Simulation summary

Sn2SO, two-dimensional crystal by r2SCAN+rVV10 (remark: doubtful: it includes the strain energy of another functional's geometry) => energy of mixing from SnO and SnS as such sheets 120.2 meV/atom